DFT results

When Ba2SnTiO6 (Amm2, No. 38) is calculated with LDA, the calculated Eg^dir is 2.616 eV.
When Mn2Sb2Ga2O9 (Pbam, No. 55) is calculated with PBE+U, the average volume per atom is 14.0 Å³ per atom.